Within PBEsol, Na2TlInBr4 in Imma is found to have an energy relative to the P2/m order with 46% unlike pairs of 1.596 meV/atom.

Hf3ZrO8 in P-4m2 (-1% biaxial strain in the (001) plane) was studied in r²SCAN, where its mean electron mass equals 1.12 m_e.

Ir2CoNiSi2 in P3m1 was studied in HSE06 (remark: doubtful: it includes the strain energy of another functional's geometry), where its energy of formation equals -0.39 eV/atom.

Zr4NiSi4 in C2/m was studied in PET-OMat-S (machine-learned potential), where its volume equals 16.8 Å³/atom.

GaB3N3P in Amm2 was studied in RPA@r²SCAN, where its energy of formation equals -0.33 eV/atom.

Within r²SCAN, Cd4GeSiO8 in P2/m (+2.4% biaxial strain in the (010) plane) is found to have a volume of 11.6 Å³/atom.

Zr2Ta2NbCo in C2/m was studied in PET-OMat-S (machine-learned potential), where its volume equals 18.8 Å³/atom.

α-KrF2 (at 2 GPa) was studied in DD-r²SCANH, where its computed band gap equals 7.72 eV.

Within BLYP, Ir2CoZn in C2/m (spins 120° spiral) is found to have a net moment of 0.00 μB/atom.

Mg2Pb2S2TeSe in Pm was studied in SCAN (remark: doubtful: it includes the strain energy of another functional's geometry), where its energy of formation equals -0.90 eV/atom.

KHgTe in C2/m was studied in PBEsol, where its mean electron mass equals 0.17 m_e.

Within r²SCAN-L, WTiSn2S8 in C2/m is found to have a density of states within about 0.4 eV of the Fermi level of 0.411 states/eV per atom.